At the PBEsol level, CuO2P [I-42d] (in the CuBO2 lattice) shows a lowest Γ-point phonon frequency excluding acoustic modes (imaginary reported as negative) of -765.9 cm⁻¹.

According to r2SCAN, Hf2N3V [Immm] has a lowest Γ-point phonon frequency excluding acoustic modes (imaginary reported as negative) of 138.4 cm⁻¹.